Hf2Zr2N3 (R3m, No. 160), substitutional O on the N site (O_{N}) (next to 3 Hf and 3 Zr), ε_biaxial = -0.8%, strain plane (0001) in the ordered-cell basis, doping level 1/12 by DFT (PBE) → ΔE_sub -1.5 eV
Na3AuS2 (R-3c, No. 167), substitutional Ni on the Au site (Ni_{Au}), on 1 of 4 sublattice sites by DFT (PBEsol) → ΔE_sub 1.1 eV